Computed values

SevenNet-l3i5 (machine-learned potential) predicts that cubic ordered Rb0.75Cs0.25Cl0.75I0.25 (space group Pm-3m) ([110] axis strained uniaxially by -2%) has a volume per atom of 43.5 Å3/atom.